With rev-vdW-DF2, we obtain for TaBr2F2 (space group Cmmm) an average volume per atom of 21.5 Å³ per atom.